Calculations on RuFeP4 [P2/m, #10] (+2% isotropic strain within the (001) plane) with HSE06 yield a computed band gap of 0.99 eV.